Simulation summary

| Crystal | Symmetry | Theory | Result |
|---|---|---|---|
| molybdenum iridium silicide (MoIrSi) | Pnma | r²SCAN | Ir NQCC (absolute value) 25.4 MHz; highest NQR transition frequency for Ir 13.4 MHz |
| CuHg(SeO3)2 | P21/c | r2SCAN+U | Hg NQCC (absolute value) 236 MHz; highest NQR transition frequency for Hg 121 MHz |
| Ca3Ni6IrB2 | R-3m | r²SCAN | Ir NQCC (absolute value) 723 MHz; highest NQR transition frequency for Ir 362 MHz; EFG Vzz (B) -0.39 ×10²¹ V/m² |
| YNi3AuB | P6/mmm | r²SCAN | Au NQCC (absolute value) 277 MHz; highest NQR transition frequency for Au 138 MHz; EFG Vzz (B) -0.39 ×10²¹ V/m²; B NQCC (absolute value) 0.380 MHz |
| intermetallic Pd2AuAl2 | P4/mbm | r²SCAN | Au NQCC (absolute value) 130 MHz; highest NQR transition frequency for Au 64.9 MHz |
| SrAu2Zn6 | P4/mmm | r²SCAN | Au NQCC (absolute value) 204 MHz; highest NQR transition frequency for Au 102 MHz |
| intermetallic BaSr3Zn | C2/m | r²SCAN | Zn NQCC (absolute value) 7.68 MHz; highest NQR transition frequency for Zn 2.19 MHz |
| intermetallic Sr2IrZn3Sn4 | P-4m2 | r²SCAN | Ir NQCC (absolute value) 104 MHz; highest NQR transition frequency for Ir 52.2 MHz |
| intermetallic Y2NiIr | P21/m | r²SCAN | Ir NQCC (absolute value) 297 MHz; highest NQR transition frequency for Ir 154 MHz |
| ZrIr4Zn2Ge | P4/mmm | r²SCAN | Ir NQCC (absolute value) 208 MHz; highest NQR transition frequency for Ir 107 MHz |
| cesium mercury zinc fluoride (CsHgZnF6) | Imma | r²SCAN | Hg NQCC (absolute value) 59.3 MHz; highest NQR transition frequency for Hg 33.4 MHz |
| RbCeAuSe3 | Cmcm | r2SCAN+rVV10 | Au NQCC (absolute value) 127 MHz; highest NQR transition frequency for Au 63.6 MHz |
| intermetallic VAuZn | Cmcm | r²SCAN | Au NQCC (absolute value) 212 MHz; highest NQR transition frequency for Au 112 MHz |
| LaAuZn2Al | Imm2 | r²SCAN | Au NQCC (absolute value) 96.1 MHz; highest NQR transition frequency for Au 49.0 MHz |
| lanthanum iron iridium germanide (La2Fe3IrGe4) | P-4m2 | r²SCAN | Ir NQCC (absolute value) 16.5 MHz; highest NQR transition frequency for Ir 9.31 MHz |
| Sc4CoAu | C2/c | r²SCAN | Au NQCC (absolute value) 270 MHz; highest NQR transition frequency for Au 137 MHz |
| BiAuSe | P3m1 | r2SCAN+rVV10 | Au NQCC (absolute value) 29.2 MHz; highest NQR transition frequency for Au 14.6 MHz |
| manganese iridium oxide (Mn2IrO6) | Pnnm | r2SCAN+U | Ir NQCC (absolute value) 422 MHz; highest NQR transition frequency for Ir 216 MHz |
| barium palladium gold antimonide (Ba2Pd3AuSb4) | P-4m2 | r2SCAN+rVV10 | Au NQCC (absolute value) 33.0 MHz; highest NQR transition frequency for Au 16.5 MHz |
| Ca2Ni3IrSb4 | P-4m2 | r²SCAN | Ir NQCC (absolute value) 159 MHz; highest NQR transition frequency for Ir 79.3 MHz |
| potassium gold plutonium sulfide (KAuPuS3) | Cmcm | r2SCAN+rVV10 | Au NQCC (absolute value) 342 MHz; highest NQR transition frequency for Au 174 MHz |
| intermetallic LaNi2Ir | R3m | r²SCAN | Ir NQCC (absolute value) 605 MHz; highest NQR transition frequency for Ir 303 MHz |
| SrIrAl2 | R-3m | r²SCAN | Ir NQCC (absolute value) 234 MHz; highest NQR transition frequency for Ir 117 MHz |
| KAuAt4O12 | C2 | r²SCAN | Au NQCC (absolute value) 217 MHz; highest NQR transition frequency for Au 109 MHz |